Crystal & Symmetry & Case & Theory & Result \\
\hline
Ti & No. 194 & [1$\bar{1}$00]-oriented open step edge on the (0001) face, unreconstructed, one layer high, from the vicinal (11-27) surface with terraces 5.1 Å wide, mean of two alternating steps & DFT-PBEsol & decrease in step formation energy per step period upon structural relaxation 46 meV; number of missing neighbors within 3.41 Å per step period, in excess of those of the terraces 4; period along the step edge 5.02 Å; step height h 2.30 Å \\
CoSi$_{2}$ & - & [11$\bar{2}$]-oriented open step edge on the (111) face, fluorite structure, unreconstructed, terrace ending in a whole Si-Co-Si layer, one layer high, from the vicinal (597) surface with terraces 13.2 Å wide, lowest-energy edge termination in PBEsol at midway chemical potentials, whose least coordinated atom is Si with 5 neighbours, with 1 more Si atom per period than the crystal and its terraces would have & DFT-PBEsol & decrease in step formation energy per step period upon structural relaxation 152 meV; number of missing neighbors within 2.76 Å per step period, in excess of those of the terraces 4; period along the step edge 6.51 Å; step height h 3.07 Å \\